alpha-tin monoxide in No. 129, two-dimensional structure, 2-layer | PBE+D3 | ionization potential: 4.53 eV [observed: SnO (P4/nmm): ionisation energy 4.65 eV (film, p-type, measured in air, photoelectron spectroscopy in air)]
monoclinic Sn4Se3S5 in No. 8, two-dimensional structure, 1-layer slab | LDA (remark: doubtful) | ionization potential: 6.36 eV
matlockite-type BaFCl in No. 129, (100) face, 10.9 Å thick film | PBEsol | ionization potential: 6.08 eV
GeCrTe3, two-dimensional structure | PBEsol | ionization potential: 4.89 eV